Simulation summary

crystal; system; theory; remark; bond length Si-O [Å]; bond length Si-C [Å]; bond length Si-C (to the adsorbate) [Å]
α-cristobalite SiO2(101) surface with 2.4 OSi(CH3)3 and 2.4 OH groups per nm²; "surface Si atom (bonded to O and 2 C, and to C of the adsorbate; 1.4 Å below the adsorbate-free surface's top heavy atom) beside reacted CH2 (turned into C2H5 (with CH3 from the slab, on Si)), adsorption density 0.61 nm⁻²"; r2SCAN+rVV10; "one of several forms of this termination; other products may be lower"; 1.68; 1.86; 1.89